Computed values

We ran HISS on rhombohedral TaHfCN(11-20) (R-3m) (4.8 Å film) (remark: doubtful) and found that its density of electronic states g(E) within roughly 0.2 eV on either side of the Fermi level is 0.333 states/eV per atom.
We ran vdW-DF-cx on orthorhombic Ni3Co2Si10 (Immm) (remark: doubtful: it includes the strain energy of another functional's geometry) and found that its ΔE_f is -0.44 eV/atom.
We ran r2SCAN on rhombohedral TiCaSb2(11-20) (R3m) (4.0 Å film) and found that its VBM depth below vacuum is 4.58 eV.
When monoclinic Zr2Sc2O7(010) (C2/m) (13.3 Å film) is calculated with rigid-ion Morse (force field), the specific surface energy is 1.32 J/m².
We ran r2SCAN on a neutral native Mg interstitial in triclinic AuMgF5 (P-1) (28-atom cell, from the pure elements) (remark: doubtful) and found that its E_form is -5.37 eV.
When anticotunnite Li2S is calculated with HISS, the calculated band gap is 5.45 eV.
When tetragonal NiYLa2(110) (P4mm) (9.8 Å film) is calculated with r2SCAN+rVV10, the specific surface energy is 0.90 J/m².
We ran r2SCAN on a neutral Au vacancy in PtAu2Zn (P4/mmm) (32-atom cell, from the pure elements) and found that its E_form is 0.77 eV.
When monoclinic AuPt4 (C2/m) is calculated with vdW-DF-cx, the density of electronic states g(E) within roughly 0.4 eV on either side of the Fermi level is 1.275 states/eV per atom.
We ran AM05 on the (100) surface of Mn4GaAl5 (C2/m) (17.7 Å film) (remark: doubtful: it includes the strain energy of another functional's geometry) and found that its specific surface energy is 2.22 J/m².
We ran BEEF-vdW on the (110) surface of Rh2Pt3 (I4/mmm) (3.9 Å film) (remark: doubtful: it includes the strain energy of another functional's geometry) and found that its specific surface energy is 1.99 J/m².
When orthorhombic Ag3Pd(100) (Pmmn) (4.7 Å film) is calculated with PBEsol, the specific surface energy is 1.15 J/m².
We ran PBEsol on monoclinic CuNi(001) (C2/m) (8.5 Å film) and found that its net magnetic moment μ is 0.14 μB per atom.
We ran HSE06 on a neutral H interstitial in cubic Cr4CoCuS8 (F-43m) (28-atom cell) and found that its density of electronic states g(E) within roughly 0.4 eV on either side of the Fermi level is 0.191 states/eV per atom, its spin polarization near the Fermi level is 80.44 %, its net spin magnetisation per cell is 27 μ_B and its max. atomic spin moment m_s is 2.987 μ_B.
We ran r2SCAN on Mg2CdZnS4 (Cm) and found that its average electron effective mass is 0.22 m0.
We ran MS0 on a substitutional Ag impurity at the Cu site in tetragonal GaHg2CuTe4 (I-42m) (1 in 4) (remark: doubtful: it includes the strain energy of another functional's geometry) and found that its energy of substitution is -0.06 eV.